DFT results

r2SCAN ΔSCF on HSE06 geometries predicts that a Si atom (bonded to 3 Si at 2.36 to 2.42 Å; 0.0 Å from the defect's centre; 0.9 Å into the Si from the interface) at a Si dangling bond (backed by three Si, a centre of the Pb family) (charge -1; 0.9 Å into the Si from the interface) in a stack of SiO2 on (110) silicon (model 2) (remark: atoms' shifts narrowly missed their lab check; one small model of the interface; the frozen core made Si's shifts 12% too large in test molecules) has a core-level Si 2p binding-energy shift (relative to the same atom without the defect) of -1.54 eV.